First-principles data

orthorhombic Li3CuO2 (Pnnm, #58) / r2SCANh / calculated bandgap 2.67 eV
hexagonal TbBS3 (P63/m, #176) / HSE06 (remark: 4f levels left out) / calculated bandgap 2.78 eV
tetragonal Pd4CuZn3 (P4/mmm, #123), spin-unpolarized / r2SCAN / calculated bandgap 0.00 eV
Pa2OsAs (R-3m) / PBEsol / calculated bandgap 0.00 eV
tetragonal CaBeSiO4 (I-4, #82) / HSE06 / calculated bandgap 7.37 eV
K2SrI4 (Imma) / r2SCAN+rVV10 / calculated bandgap 4.24 eV
AgBiSCl2 (Cmcm) / HSEsol / calculated bandgap 1.99 eV
trigonal Cu3BrCl2 (P3m1, #156) / HSE06 / calculated bandgap 2.29 eV